r2SCAN+rVV10 run on bare W(110) surface, MoCl5 adsorbed on a full inhibitor layer of trichloro(propyl)silane (bound by Si(nPr)Cl3 → SiC3H7* + 3 Cl*; 1.3 per nm²), less one molecule per cell,, in-plane cell area 1.48 nm² (remark: not checked against measurements; the inhibitors move aside, over an unknown barrier) finished: ΔE_ads for the molecularly adsorbed state (negative = stable) = -6.73 eV
r2SCAN+rVV10 run on bare Ru(0001) surface, HfCl4 adsorbed on a full inhibitor layer of (dimethylamino)trimethylsilane (bound by SiMe3(NMe2) → SiC5H14N* + ½ H2; 1.9 per nm²), in-plane cell area 1.57 nm² (remark: not checked against measurements; it binds more strongly between the inhibitors) finished: ΔE_ads for the molecularly adsorbed state (negative = stable) = -0.44 eV
r2SCAN+rVV10 run on amorphous Si3N4 with 4.3 NH2 and 4.3 NH per nm², bis(cyclopentadienyl)dihydridomolybdenum adsorbed, 1.16 nm² cell (remark: not checked against measurements; one patch of a glass that a learned potential made; the slab has a lower form) finished: ΔE_ads for the molecularly adsorbed state (negative = stable) = -0.87 eV
rev-vdW-DF2//r2SCAN+rVV10 run on amorphous Al2O3 surface bearing 7.2 OH groups per nm², H2 adsorbed on a full inhibitor layer of isopropanol (bound by iPrOH + OH* → C3H7O* + H2O; 3.6 per nm²), in-plane cell area 1.11 nm² (remark: r2SCAN+rVV10 missed its lab check on layers' densities and losses; one patch of a glass that a learned potential made; the slab has a lower form) finished: ΔE_ads for the molecularly adsorbed state (negative = stable) = -0.09 eV
ωB97M-V//r2SCAN+rVV10 run on amorphous TiO2 surface bearing 4.1 OH groups per nm², tricarbonyl(trimethylenemethane)ruthenium adsorbed on a full inhibitor layer of pyridine (bound by pyridine + H* → C5H6N*; 1.4 per nm²), in-plane cell area 1.46 nm² (remark: not checked against measurements; one patch of a glass that a learned potential made; the reference layer relaxed to a lower form) finished: ΔE_ads for the molecularly adsorbed state (negative = stable) = -0.79 eV
rev-vdW-DF2//r2SCAN+rVV10 run on bare Mo(110) surface, TaCl5 adsorbed on a full inhibitor layer of aniline (bound by aniline → C6H6N* + ½ H2; 2.6 per nm²), less one molecule per cell,, in-plane cell area 1.54 nm² (remark: not checked against measurements) finished: ΔE_ads for the molecularly adsorbed state (negative = stable) = -3.46 eV
optB88-vdW//r2SCAN+rVV10 run on amorphous HfO2 surface bearing 6.7 OH groups per nm², HfCl4 adsorbed on a full inhibitor layer of aniline (bound by aniline + OH* → C6H6N* + H2O; 4.2 per nm²), less one molecule per cell,, in-plane cell area 1.19 nm² (remark: not checked against measurements; it binds more strongly between the inhibitors; one patch of a glass that a learned potential made) finished: ΔE_ads for the molecularly adsorbed state (negative = stable) = -0.84 eV
r2SCAN+rVV10 run on model SiOCH: methylated a-SiO2, 2.8 Si-CH3 nm⁻², 1.4 OH nm⁻², tricarbonyl(trimethylenemethane)ruthenium adsorbed on a full inhibitor layer of butyl(dimethylamino)dimethylsilane (bound by SiMe2(nBu)(NMe2) + H* → SiC6H15* + C2H7N; 0.7 per nm²), in-plane cell area 1.45 nm² (remark: not checked against measurements; one patch of a glass that a learned potential made; the slab may have a lower form) finished: ΔE_ads for the molecularly adsorbed state (negative = stable) = -0.64 eV
rev-vdW-DF2//r2SCAN+rVV10 run on bare (100) face of TiN, butylsilane adsorbed, in-plane cell area 1.16 nm² (remark: not checked against measurements) finished: ΔE_ads for the molecularly adsorbed state (negative = stable) = -0.92 eV
r2SCAN+rVV10 run on bare Pt(111) surface, tricarbonyl(trimethylenemethane)ruthenium adsorbed on a full inhibitor layer of bis(dimethylamino)dimethylsilane (bound by SiMe2(NMe2)2 → SiC6H17N2* + ½ H2; 1.2 per nm²), less one molecule per cell,, in-plane cell area 1.67 nm² (remark: not checked against measurements) finished: ΔE_ads for the molecularly adsorbed state (negative = stable) = -4.04 eV
r2SCAN+rVV10 run on bare Cu(111), tricarbonyl(trimethylenemethane)ruthenium adsorbed on a full inhibitor layer of CF3COOH (bound by CF3COOH → C2O2F3* + ½ H2; 6.1 per nm²), less one molecule per cell,, 1.48 nm² cell (remark: not checked against measurements) finished: ΔE_ads for the molecularly adsorbed state (negative = stable) = -0.67 eV